{"formula": "TaGe", "sg": "F-43m", "xc": "RPA@r2SCAN", "ΔH_f [eV atom⁻¹]": 1.08}
{"formula": "Ag₂HgSiSe₄", "sg": "I-42m", "xc": "SevenNet-0 (machine-learned potential)", "ΔH_f [eV atom⁻¹]": -0.27}
{"formula": "Ta₂Mn", "sg": "I4/mmm", "xc": "PET-OMat-S (machine-learned potential)", "ΔH_f [eV atom⁻¹]": -0.18}
{"formula": "CaS₂C₂O₆Br₆", "sg": "R-3", "xc": "DFT (LDA)", "remark": "doubtful: it includes the strain energy of another functional's geometry", "ΔH_f [eV atom⁻¹]": -1.14}
{"formula": "BaZnBi₂", "sg": "I4/mmm", "xc": "MACE-MPA-0 (machine-learned potential)", "remark": "doubtful: it relaxed to a cell whose proportions differ from the given one's by over 8%", "ΔH_f [eV atom⁻¹]": -0.50}
{"formula": "Hg₂Zn₅S₇", "sg": "I-4m2", "xc": "DFT-PBEsol", "ΔH_f [eV atom⁻¹]": -0.64}
{"formula": "CaNi₂GeSi", "sg": "P4/nmm", "xc": "rVV10", "ΔH_f [eV atom⁻¹]": -0.54}
{"formula": "Sn₅Se₇", "sg": "P-3m1", "xc": "r2SCAN+rVV10", "ΔH_f [eV atom⁻¹]": -0.42}
{"formula": "HfZrIr₂Co₂Tl₂", "sg": "P-4m2", "xc": "DFT-HSE06", "ΔH_f [eV atom⁻¹]": -0.43}
{"formula": "CaZn₃Se₃Te", "sg": "R3m", "xc": "PET-OMAD-S (machine-learned potential)", "ΔH_f [eV atom⁻¹]": -0.80}
{"formula": "Sr₃Al", "sg": "P4/mmm", "xc": "TM", "ΔH_f [eV atom⁻¹]": -0.02}
{"formula": "Ba₃CaSn₂O₉", "sg": "P-3m1", "xc": "MS2", "remark": "doubtful: it includes the strain energy of another functional's geometry", "ΔH_f [eV atom⁻¹]": -2.36}
{"formula": "Cs2HAuCl6", "sg": "I4/mmm", "xc": "DFT-r2SCAN", "ΔH_f [eV atom⁻¹]": -1.29}
{"formula": "MnPtFe₄", "sg": "Cmmm", "xc": "PET-OMat-S (machine-learned potential)", "ΔH_f [eV atom⁻¹]": -0.05}
{"formula": "MoTiS₂Te₂", "sg": "P-6m2", "xc": "PET-OMat-S (machine-learned potential)", "remark": "doubtful: it includes the strain energy of another functional's geometry", "ΔH_f [eV atom⁻¹]": -0.71}
{"formula": "KAuSe₂", "sg": "P4/mbm", "xc": "DFT-PBEsol", "ΔH_f [eV atom⁻¹]": -0.57}